Simulation summary

We ran r2SCAN shifted to the HSE06 gap on KVO3 (space group Pbcm) and found that its E_onset (direct absorption, α = 1/μm) is 4.68 eV, its computed excess of the optical onset over the energy gap is 0.02 eV, its E_onset (direct absorption, α = 10/μm) is 4.79 eV, its absorption coefficient at 589 nm from direct transitions is 0.00 per μm and its ideal PCE at 0.5 μm absorber thickness (direct transitions only) is 0.0 %.
We ran r2SCAN+rVV10 shifted to the HSE06 gap on Rb3VO3S (space group R3c) and found that its E_onset (direct absorption, α = 1/μm) is 4.53 eV, its computed excess of the optical onset over the energy gap is 0.01 eV, its E_onset (direct absorption, α = 10/μm) is 4.66 eV, its absorption coefficient at 589 nm from direct transitions is 0.00 per μm and its ideal PCE at 0.5 μm absorber thickness (direct transitions only) is 0.0 %.
We ran r2SCAN+U+rVV10 shifted to the HSE06 gap on monoclinic CrCl3 and found that its E_onset (direct absorption, α = 1/μm) is 3.99 eV, its computed excess of the optical onset over the energy gap is 0.13 eV, its E_onset (direct absorption, α = 10/μm) is 4.16 eV, its absorption coefficient at 589 nm from direct transitions is 0.00 per μm and its ideal PCE at 0.5 μm absorber thickness (direct transitions only) is 0.0 %.
We ran r2SCAN+rVV10 shifted to the HSE06 gap on Rb4TlCl5 (space group I4/m) and found that its E_onset (direct absorption, α = 1/μm) is 5.10 eV, its computed excess of the optical onset over the energy gap is 0.02 eV, its E_onset (direct absorption, α = 10/μm) is 5.10 eV, its absorption coefficient at 589 nm from direct transitions is 0.00 per μm and its ideal PCE at 0.5 μm absorber thickness (direct transitions only) is 0.0 %.
We ran r2SCAN shifted to the HSE06 gap on Rb5Nb3OF18 (space group I4cm) and found that its E_onset (direct absorption, α = 1/μm) is 6.79 eV, its computed excess of the optical onset over the energy gap is 0.64 eV, its E_onset (direct absorption, α = 10/μm) is 6.88 eV, its absorption coefficient at 589 nm from direct transitions is 0.00 per μm and its ideal PCE at 0.5 μm absorber thickness (direct transitions only) is 0.0 %.
We ran r2SCAN+rVV10 shifted to the HSE06 gap on Ba4In2Te2S5 (space group P4/mbm) and found that its E_onset (direct absorption, α = 1/μm) is 3.28 eV, its computed excess of the optical onset over the energy gap is 0.38 eV, its E_onset (direct absorption, α = 10/μm) is 3.52 eV, its absorption coefficient at 589 nm from direct transitions is 0.00 per μm and its ideal PCE at 0.5 μm absorber thickness (direct transitions only) is 2.4 %.
We ran r2SCAN+rVV10 shifted to the HSE06 gap on C4H6CuO5 (space group Pmn2_1) and found that its E_onset (direct absorption, α = 1/μm) is 4.42 eV, its computed excess of the optical onset over the energy gap is 0.35 eV, its E_onset (direct absorption, α = 10/μm) is 5.91 eV, its absorption coefficient at 589 nm from direct transitions is 0.00 per μm and its ideal PCE at 0.5 μm absorber thickness (direct transitions only) is 0.0 %.
We ran r2SCAN+rVV10 shifted to the HSE06 gap on KGaCl4 (space group Pnna) and found that its E_onset (direct absorption, α = 1/μm) is 6.13 eV, its computed excess of the optical onset over the energy gap is 0.17 eV, its E_onset (direct absorption, α = 10/μm) is 6.61 eV, its absorption coefficient at 589 nm from direct transitions is 0.00 per μm and its ideal PCE at 0.5 μm absorber thickness (direct transitions only) is 0.0 %.
When KCoF4 (space group Cmcm) is calculated with r2SCAN+U shifted to the HSE06 gap, the E_onset (direct absorption, α = 1/μm) is 4.47 eV, the computed excess of the optical onset over the energy gap is 0.10 eV, the E_onset (direct absorption, α = 10/μm) is 5.33 eV, the absorption coefficient at 589 nm from direct transitions is 0.00 per μm and the ideal PCE at 0.5 μm absorber thickness (direct transitions only) is 0.0 %.
When Cs2K4Fe2O5 (space group C2/m) is calculated with r2SCAN+U shifted to the HSE06 gap, the E_onset (direct absorption, α = 1/μm) is 3.31 eV, the computed excess of the optical onset over the energy gap is 0.39 eV, the E_onset (direct absorption, α = 10/μm) is 3.71 eV, the absorption coefficient at 589 nm from direct transitions is 0.00 per μm and the ideal PCE at 0.5 μm absorber thickness (direct transitions only) is 2.0 %.
When EuBiV2O8 (space group I-4m2) is calculated with r2SCAN shifted to the HSE06 gap, the E_onset (direct absorption, α = 1/μm) is 2.84 eV, the computed excess of the optical onset over the energy gap is 0.00 eV, the E_onset (direct absorption, α = 10/μm) is 5.92 eV, the absorption coefficient at 589 nm from direct transitions is 0.00 per μm and the ideal PCE at 0.5 μm absorber thickness (direct transitions only) is 6.3 %.
When Y2AlVO6 (space group P2_1/c) is calculated with r2SCAN+U shifted to the HSE06 gap, the E_onset (direct absorption, α = 1/μm) is 3.12 eV, the computed excess of the optical onset over the energy gap is 0.05 eV, the E_onset (direct absorption, α = 10/μm) is 5.39 eV, the absorption coefficient at 589 nm from direct transitions is 0.00 per μm and the ideal PCE at 0.5 μm absorber thickness (direct transitions only) is 1.5 %.